Simulation summary

Calculations on La2S3 in P21/m with GW (G₀W₀@r²SCAN) yield a calculated band gap of 1.88 eV. Experiment gives La2S3 (phase not stated) a band gap of 2.7 eV.
With WC, we obtain for ScTiGe in P4/nmm a calculated band gap of 0.00 eV.